First-principles data

| Compound | System | Theory | Remark | Quadrupole coupling C_Q of ¹¹⁵In [MHz] | Field-gradient asymmetry η |
|---|---|---|---|---|---|
| amorphous indium-zinc oxide (1:5 In:Zn) | In atom (bonded to 5 O at 2.08 to 2.24 Å), melt-quench model no. 5, without defects | r²SCAN | such values missed their lab check, which had only other elements; a learned potential made the glass | -180 | 0.53 |